DFT results

Crystal	Space group	Theory	Remark	Total magnetic moment per atom [μB/atom]
AlBr₃H₈O₈Zn₃	#2	r²SCAN+rVV10	-	0.00
magnesium zinc nitride (Mg₁₉Zn₈N₁₈)	#139	r²SCAN	-	0.00
scandium nitride (Sc₄N₃)	#12	r²SCAN	-	0.00
molybdenum rhenium boride (MoRe₅B₂)	#38	r²SCAN	-	0.00
lanthanum copper oxide (La₂Cu₂O₅)	#2	r²SCAN+U	-	0.00
copper cadmium aluminum telluride (CuCd₃AlTe₅)	#1	r²SCAN+rVV10	-	0.00
strontium scandium germanide (SrScGe)	#129	r²SCAN	the magnetic order is undecided	0.33
copper aluminum arsenide (CuAlAs₄)	#76	r²SCAN	-	0.00